WC gives a Sb-for-Si substitution (Sb_Si) (site 2 of 2) in ordered TiPtGe0.25Si0.75 (space group I-42m) (1/6 substitution) a calculated width of the largest electronic gap close to EF of 0.872 eV and a calculated energy separation between the highest filled and lowest empty states of 0.000 eV.

mTASK predicts that a Zr-for-Sc substitution (Zr_Sc) in ordered Sc0.25In0.5Ga0.25N (space group Cm) (1/4 substitution) has a calculated width of the largest electronic gap close to EF of 1.665 eV and a calculated energy separation between the highest filled and lowest empty states of 0.000 eV.

HSE predicts that a Bi-for-Te substitution (Bi_Te) (next to 3 Cd and 1 Zn) in ordered Cd0.75Zn0.25Se0.25Te0.75 (space group Pmm2) (1/12 substitution) has a calculated width of the largest electronic gap close to EF of 0.577 eV, a calculated energy separation between the highest filled and lowest empty states of 0.313 eV, a total spin magnetic moment of the cell of 1 μB and a maximum site-projected spin moment of 0.224 μB.

Experimentally, undoped CuGaS2 (I-42d) has a band gap of 2.4 eV. r²SCAN predicts that a P-for-Ga substitution (P_Ga) in chalcopyrite CuGaS2 (1/8 substitution) has a calculated width of the largest electronic gap close to EF of 1.165 eV and a calculated energy separation between the highest filled and lowest empty states of 1.165 eV.

DD-RSH-CAM predicts that Rb2Ag2GeS4 (space group C2/c) has a calculated width of the largest electronic gap close to EF of 4.053 eV and a calculated energy separation between the highest filled and lowest empty states of 4.053 eV.

Measurements on CuInSe2 (I-42d) find a band gap of 1.05 eV (chalcopyrite). PBE0-1/3 gives chalcopyrite CuInSe2 a calculated width of the largest electronic gap close to EF of 2.237 eV and a calculated energy separation between the highest filled and lowest empty states of 2.237 eV.

HSE gives Sn3GeO5 (space group P2_1) a calculated width of the largest electronic gap close to EF of 2.393 eV and a calculated energy separation between the highest filled and lowest empty states of 2.393 eV.

HSE predicts that an In-for-Hg substitution (In_Hg) in ordered Rb0.5Na0.5HgBr3 (space group R-3) (1/8 substitution) has a calculated width of the largest electronic gap close to EF of 3.160 eV and a calculated energy separation between the highest filled and lowest empty states of 0.000 eV.

GGA-PBEsol gives RbCN5O2 (space group P1) (remark: doubtful: it relaxed to a cell whose proportions differ from the given one's by over 8%) a calculated width of the largest electronic gap close to EF of 2.828 eV and a calculated energy separation between the highest filled and lowest empty states of 2.828 eV.

HSE gives the neutral Ti self-interstitial (Ti_i) in CuTi2O5 (space group C2/c) (32 atoms per supercell) a calculated width of the largest electronic gap close to EF of 1.102 eV, a calculated energy separation between the highest filled and lowest empty states of 1.102 eV, a total spin magnetic moment of the cell of 0.000 μB and a maximum site-projected spin moment of 0.000 μB.

r2SCAN0 predicts that Fe substituting for Ru in BaLaNiRuO6 (space group I-4) (1 in 4) (remark: doubtful: the cell isn't fully relaxed) has a calculated width of the largest electronic gap close to EF of 2.658 eV, a calculated energy separation between the highest filled and lowest empty states of 2.658 eV, a total spin magnetic moment of the cell of 20 μB and a maximum site-projected spin moment of 3.192 μB.

HSE predicts that Sn substituting for Mg in MgAl2O4 (space group Cmcm) (1 in 6) has a calculated width of the largest electronic gap close to EF of 3.579 eV and a calculated energy separation between the highest filled and lowest empty states of 3.579 eV.

DD-r2SCANH gives Mg2CdZn5O8 (space group P3m1) a calculated width of the largest electronic gap close to EF of 2.497 eV and a calculated energy separation between the highest filled and lowest empty states of 2.497 eV.

HSE gives the neutral O self-interstitial (O_i) in ordered KTa0.75Nb0.25O3 (space group Im-3m) (40 atoms per supercell) a calculated width of the largest electronic gap close to EF of 3.098 eV and a calculated energy separation between the highest filled and lowest empty states of 3.098 eV.

HSE06+D3(BJ) gives neutral antisite Ti on the Pt sublattice (Ti_Pt) (site 1 of 2) in ordered Hf0.5Ti0.5PtSe4 (space group C2) (36 atoms per supercell) a calculated width of the largest electronic gap close to EF of 1.058 eV and a calculated energy separation between the highest filled and lowest empty states of 1.058 eV.

In experiments on undoped OsP4 (r, CdP4 type, P21/c), the band gap is 0.4 eV (powder, 300 to 500 K, thermal gap, twice the resistivity activation energy, resistivity vs temperature). GGA-PBEsol predicts that neutral interstitial Li (Li_i) in alpha-OsP4 (space group P2_1/c) (30 atoms per supercell) has a calculated width of the largest electronic gap close to EF of 0.385 eV and a calculated energy separation between the highest filled and lowest empty states of 0.000 eV.